Calculated properties

| Crystal | Space group | Method | ρλ along the worst axis [×10⁻¹⁶ Ω m²] | Transport spin polarization P_t [%] |
|---|---|---|---|---|
| ZrTi3C2 | P-3m1 | r2SCAN | 25.5 | -10 |